r2SCAN, with faces that a learned potential relaxed and DFT didn't run on WPt4 (No. 87) finished: E_f (5 nm NP, from slabs relaxed by MLIP, not DFT) = 0.059 eV per atom
a fit to the RPA's screening (on r2SCAN's bands) run on AlSiP (No. 160) finished: inverse screening length μ = 1.21 Å⁻¹
r2SCAN+D4 run on K2BaO2 (No. 166) finished: net magnetic moment μ = 0.00 μ_B/atom
rev-vdW-DF2 run on KGaO2 (No. 122) finished: computed bandgap energy = 3.06 eV